Calculated properties

crystal & space group & functional & computed VBM–CBM gap [eV] \\
\hline
SrLaZnNbO6 & P21 & HSE06 hybrid DFT & 5.14 \\